First-principles data

| Formula | System | Method | Remark | Result |
|---|---|---|---|---|
| Ruddlesden-Popper phase Sr5Ti4O13 | (001) film at +1% biaxial strain, space group Cmc21, the ideal Ruddlesden-Popper cell's axes a ≤ b, single domain at 0 K and fixed strain | PBEsol | the same calculation in r2SCAN+rVV10 missed its lab check; functionals disagree on how polar it is; the cell is polar, so this may be a frozen ferroelectric's response; its symmetry isn't settled | large-signal out-of-plane permittivity over ±1 MV/cm 44.0; P_ind normal to the film (E = 1 MV/cm) 3.80 μC/cm2; out-of-plane energy storage density at 1 MV/cm 1.89 J/cm³ |
| the reaction Mo((CH3)3CN)2(N(CH3)2)2* → Mo((CH3)3CN)(N(CH3)2)2* + (CH3)3CN* on Mo(110) precovered with 9.1 O per nm² | 1.75 nm² cell | r2SCAN+rVV10//rev-vdW-DF2 | this method puts whole depositions too far uphill; the layer rearranges into a higher form than its reference, and a lower one may exist | ΔE of reaction with adsorbates at infinite separation -2.43 eV |